r2SCAN+rVV10 run on orthorhombic zinc arsenide ZnAs (Pbca) (remark: with most of the surface rearranged) finished: elongation of the equilibrium shape = 1.06, flatness of the equilibrium shape = 1.06, share of the equilibrium shape on its main form of face = 57 %, mean surface energy of the equilibrium shape = 0.72 J/m², formation energy of a 5 nm particle = -0.080 eV per atom, sphericity of the equilibrium shape = 0.93
r2SCAN+rVV10 run on In24ReAs7Se24 (P1) finished: shear modulus = 18 GPa, Young's modulus = 46 GPa
r2SCAN+rVV10 run on Y3SiN2 (Pmmn) finished: net magnetic moment = 0.00 μB/atom
r2SCAN+rVV10 run on orthorhombic Ag3Sn2 intermetallic (Cmce) finished: formation energy = 0.13 eV/atom
DFT (r2SCAN) run on ScSi3 (Cmcm), (150) surface finished: surface energy = 1.06 J/m2
DFT (r2SCAN) run on orthorhombic erbium rhodium phosphide ErRhP (Pnma), (210) surface finished: surface energy = 1.28 J/m2
r2SCAN+rVV10 run on orthorhombic La4O2Si (Cmcm) (remark: the magnetic order is undecided) finished: largest atomic moment = 0.08 μB, magnetisation = 0.06 T, size of the spin polarisation at Fermi level = 13 %
DFT (r2SCAN) run on orthorhombic vanadium iron germanide V2FeGe (Ama2), (100) surface finished: surface energy = 2.20 J/m2